DFT results

HSE06 gives the N-Zr pair (N_O–Zr_Hf) in monoclinic HfO2 [P21/c] (charge 0, spin 1/2, on the O site with 3 Hf at a mean 2.08 Å, about C1 symmetry, nucleus: N with 2 Hf at 2.10 to 2.11 Å and 1 Zr at 2.19 Å, part of the defect and with the most spin) (remark: this charge is never the stable one) a l = 1 component of the spin population in the atom's PAW sphere of 0.510 electrons.